Simulation summary

At the level of a mean-field microkinetic model on rev-vdW-DF2 (worse than guessing on published processes), three-step thermal Ru ALD (Ru(acac)3 → O2 → H2) on Ru(10-11) (doses: 10 Pa for 2 s then 100 Pa for 10 s then 100 Pa for 10 s, with 5 s purges, acac: acetylacetonate) (remark: this model missed its lab check; the precursor already loosens a ligand as it lands; the model has no sink for the precursor's carbon, so any that stays limits growth; saturation is unsure, as dense layers rebuild the surface; the precursor may go on decomposing, so the real window may end far lower; the film may be impure) shows a T_min of the ALD window (scan range 50–400 °C) of 150 °C.
At the level of a mean-field microkinetic model on optB88-vdW//rev-vdW-DF2 (worse than guessing on published processes), three-step thermal Pt ALD (Pt(acac)2 → O2 → H2) on Pt(111) (doses: 10 Pa for 2 s then 100 Pa for 10 s then 100 Pa for 10 s, with 5 s purges, acac: acetylacetonate) (remark: this model missed its lab check; the model has no sink for the precursor's carbon, so any that stays limits growth) shows a T_min of the ALD window (scan range 50–400 °C) of 175 °C.